Calculated properties

When monoclinic K<sub>3</sub>Pu<sub>2</sub>TiS<sub>6</sub> (C2/m) is calculated with r²SCAN, the absolute value of the spin moment μ<sub>S</sub> at the Pu site (SOC included) is 4.54 μ_B, the absolute value of the spin moment μ<sub>S</sub> at the Ti site (SOC included) is 0.87 μ_B and the total m<sub>s</sub> (with SOC) is 10.69 μB per formula unit.